Calculated properties

[r²SCAN+rVV10 with HSE06 band edges] tetragonal AgIn5Se8 (001)/orthorhombic Sr2In2O5 (100) heterojunction: valence band offset (AgIn5Se8 relative to Sr2In2O5) = -0.578 eV, conduction band offset (AgIn5Se8 relative to Sr2In2O5) = -1.70 eV
[r²SCAN+rVV10 with HSE06 band edges] tetragonal ZnIn2Se4 (100)/orthorhombic CaZrO3 (010) heterojunction: valence band offset (ZnIn2Se4 relative to CaZrO3) = -0.229 eV, conduction band offset (ZnIn2Se4 relative to CaZrO3) = -4.05 eV
[r²SCAN+rVV10 with HSE06 band edges] orthorhombic CaNb2O4 (010)/hexagonal WSe2 (0001) heterojunction: valence band offset (CaNb2O4 relative to WSe2) = 1.18 eV, conduction band offset (CaNb2O4 relative to WSe2) = 1.86 eV
[r²SCAN+rVV10 with HSE06 band edges] cubic ZnS (110)/tetragonal AgGaS2 (101) heterojunction: valence band offset (ZnS relative to AgGaS2) = -0.424 eV, conduction band offset (ZnS relative to AgGaS2) = 0.709 eV
[r²SCAN+rVV10 with HSE06 band edges] orthorhombic LaFeO3 (100)/cubic AlAs (110) heterojunction: valence band offset (LaFeO3 relative to AlAs) = -2.57 eV, conduction band offset (LaFeO3 relative to AlAs) = -0.889 eV
[r²SCAN+rVV10 with HSE06 band edges] P2/c YTaO4(001) on Pnma NaMgF3(001), fit 3: valence band offset (YTaO4 relative to NaMgF3) = 2.33 eV, conduction band offset (YTaO4 relative to NaMgF3) = -1.65 eV
[r²SCAN+rVV10 with HSE06 band edges] rhombohedral Bi2Te3 (0001)/hexagonal K3As (0001) heterojunction, lattice match 2: valence band offset (Bi2Te3 relative to K3As) = -0.837 eV, conduction band offset (Bi2Te3 relative to K3As) = -1.30 eV
[r²SCAN+rVV10 with HSE06 band edges] rhombohedral RbHoS2 (0001)/hexagonal MoTe2 (0001) heterojunction (remark: 4f levels left out): valence band offset (RbHoS2 relative to MoTe2) = 0.722 eV, conduction band offset (RbHoS2 relative to MoTe2) = 2.67 eV
[r²SCAN+rVV10 with HSE06 band edges] R-3m Ba3V2O8(0001) on Pm-3m BaSnO3(100): valence band offset (Ba3V2O8 relative to BaSnO3) = -0.967 eV, conduction band offset (Ba3V2O8 relative to BaSnO3) = 1.79 eV
[r²SCAN+rVV10 with HSE06 band edges] cubic NbRuSb (110)/trigonal B2O3 (01-11) heterojunction: valence band offset (NbRuSb relative to B2O3) = 4.51 eV, conduction band offset (NbRuSb relative to B2O3) = -3.01 eV
[r²SCAN+rVV10 with HSE06 band edges] P21 HfZrO4(001) [ferroelectric hafnia (100)] on F-43m BN(100): valence band offset (HfZrO4 relative to BN) = -1.69 eV, conduction band offset (HfZrO4 relative to BN) = -1.76 eV
[r²SCAN+rVV10 with HSE06 band edges] orthorhombic Ag3AsS4 (110)/hexagonal GaN (10-10) heterojunction: valence band offset (Ag3AsS4 relative to GaN) = 0.543 eV, conduction band offset (Ag3AsS4 relative to GaN) = -1.07 eV